{"formula": "α-cristobalite SiO2(101) with 4.9 single silanols per nm²", "case": "recoil ejection of H from the surface, kick along the outward normal to the H atom, which has 1 H-O bond to the surface and is outermost, 1.63 nm² cell at 0 K, one trajectory after a recoil of 7.426 eV", "xc": "r2SCAN molecular dynamics", "peak retarding force on the recoiling hydrogen atom [eV/Å]": 5.49, "vertical distance risen by H at the point of strongest force [Å]": 0.97, "exit angle relative to the surface normal as the hydrogen breaks free [deg]": 67, "lateral kinetic energy of the H atom as it clears the surface [eV]": 1.40, "instantaneous kinetic energy of the substrate atoms as the H breaks clear [eV]": 0.12, "greatest atomic displacement in the substrate at the instant the recoiling H escapes [Å]": 0.18}